First-principles data

Q: What does r2SCAN meta-GGA give for Sm3CSb (Pm-3m)?
A: The density ρ is 7.80 g cm⁻³, the E_hull (compound itself excluded from the hull) is 83 meV per atom and the DOS at the Fermi level is 0.54 per eV per atom.